DFT results

CoNa3K3Br8 (space group R-3m) by r2SCAN+U+rVV10 shifted to the HSE06 gap → n_∞ 1.67, ion-clamped dielectric constant 2.79, RI at 589 nm 1.70, long-wavelength Δn 0.005, double refraction for 589 nm light 0.005, Abbe coefficient 34
Zn4Pd5La2 (space group Fmmm) by r2SCAN meta-GGA → absorption cross section per unit volume of a small sphere in water from 400 to 700 nm 20 μm²/μm³, absorption cross section per unit volume of a small sphere in water from 700 to 1350 nm 4.6 μm²/μm³